| Formula | Symmetry | Theory | Remark | E_form [eV per atom] |
|---|---|---|---|---|
| Sr2NiCuAs2 | P-6m2 | AM05 | - | -0.77 |
| BaTiAs2O8 | P-3 | DFT-r2SCAN | - | -2.28 |
| BaCaMg6La4 | I4/mmm | revTPSS | doubtful: it includes the strain energy of another functional's geometry | -0.08 |
| KHBrI | Pm | rSCAN | doubtful: it includes the strain energy of another functional's geometry | -1.07 |